DFT results

IrNiSi (P4/nmm, #129), at 6 GPa
functional: BLYP
near-Fermi-level density of states (DOS, window half-width ≈ 0.2 eV): 0.737 states/eV per atom

Ti5Ge (Cmmm, #65)
functional: MACE-MPA-0 (machine-learned potential)
remark: doubtful: it relaxed to a cell whose proportions differ from the given one's by over 8%
volume per atom: 16 Å^3/atom

BaTi2InO6 (Cm, #8)
functional: r²SCAN
ρ: 4.663 g cm⁻³
⟨d_NN⟩: 1.960 Å
lattice parameter along the a axis: 9.381 Å
length of lattice vector b: 5.700 Å
lattice constant c: 6.660 Å
β (conventional cell): 117.4 °

Hf2GaC (R3m, #160)
functional: r²SCAN
lattice parameter along the a axis: 3.265 Å
lattice constant c: 21.13 Å
ρ: 11.20 g cm⁻³
⟨d_NN⟩: 2.428 Å
minimum first-shell distance around Hf: 2.241 Å
maximum first-shell bond length around hafnium: 2.282 Å

Ta2MoTe3S3 (Cm)
functional: PET-MAD-S 1.6 (machine-learned potential)
remark: doubtful: it includes the strain energy of another functional's geometry
formation energy from the elements: -0.7 eV per atom

Ir2Pt5Ge3Si5 (R3m, #160)
functional: GAM
formation energy from the elements: 0.0 eV per atom

V2MoSi2 (P4/mbm, #127)
functional: GGA-PBEsol
remark: without LO-TO splitting
top zone-centre optical mode: 490 1/cm

Na2SrSe2 (P-3m1, #164), ε_biax = +2% in the (11-20) plane
functional: r²SCAN0
calculated direct band gap: 4.204 eV

C10H12O8 (P-1, #2)
functional: rVV10
remark: doubtful
hole effective mass (harmonic mean over directions): 5.277 m_0

Pb2CdSnTe4 (Imma, #74), ordered Imma structure with 62% unlike-atom pairs
functional: r²SCAN
calculated band gap: 0.0 eV

MgAgAlSe3 (Cm, #8), -2% [010] uniaxial strain
functional: MS0
hole effective mass (harmonic mean over directions): 0.940 m_0

SrRuTeO6 (P312, #149)
functional: MACE-MPA-0+D3(BJ) (machine-learned potential)
bulk modulus: 87 GPa

V7Ni (I4/mmm, #139)
functional: MACE-MPA-0 (machine-learned potential)
Hill shear modulus: 51.20 GPa
Young's modulus (Voigt–Reuss–Hill average): 141.3 GPa
c11: 259.8 GPa
c12: 173.0 GPa
c13: 157.4 GPa
c33: 275.2 GPa

La3YAu4Ge4 (C2/m, #12)
functional: BLYP
remark: doubtful: it includes the strain energy of another functional's geometry
formation energy from the elements: -0.8 eV per atom

B6NP4As (P3m1, #156)
functional: MACE-MPA-0 (machine-learned potential)
formation energy from the elements: -0.2 eV per atom

CoPd4Zn (P4/mmm, #123)
functional: GGA-PBEsol
net spin moment: 0.5 μB/atom

Mg6CuGa2 (P-62m, #189)
functional: MS1
formation energy from the elements: -0.1 eV per atom

Si2C3 (Imma, #74), ε_biax = +2.4% in the (010) plane
functional: r²SCAN+D3(BJ)-ATM
volume per atom: 11 Å^3/atom

Ba2MgWO6 (barium magnesium tungstate) (P4/mmm, #123), ordered P4/mmm structure with 33% unlike-atom pairs
functional: DFT-LDA
remark: doubtful: it includes the strain energy of another functional's geometry
E − E(Fm-3m ordering): 200.0 meV atom⁻¹

Sc2ZrPd (P4/mmm, #123), ε_biax = +1% in the (001) plane
functional: r²SCAN
calculated band gap: 0.0 eV

Mg2CuGaSe4 (I-4), at 2 GPa
functional: GGA-PBEsol
median ħω of optical transitions: 5.138 eV

TaV2 (Cmmm, #65), +0.8% [100] uniaxial strain
functional: GGA-PBEsol
near-Fermi-level density of states (DOS, window half-width ≈ 0.2 eV): 1.600 states/eV per atom
E_strain: 0.476 meV atom⁻¹
axial stress under uniaxial loading (tensile positive): 1.008 GPa

K2H4CoTe2O10 (P-1, #2)
functional: N12
formation energy from the elements: -1.1 eV per atom

CaNi2Sb2 (I4/mmm)
functional: SevenNet-0 (machine-learned potential)
formation energy from the elements: -0.5 eV per atom